First-principles data

Formula; Functional; Remark; Single-path hopping rate in the most favorable direction at 25 °C [s⁻¹]; Single-path hopping rate in the most favorable direction at 100 °C [s⁻¹]; Single-path hopping rate in the most favorable direction at 250 °C [s⁻¹]; Single-path hopping rate in the most favorable direction at 400 °C [s⁻¹]
bismuth adatom on copper (100); transition-state theory on RPBE with r²SCAN+rVV10's prefactor; the same calculation in r2SCAN+rVV10 missed its lab check on barriers; 6300; 310000; 2.7e+07; 3.1e+08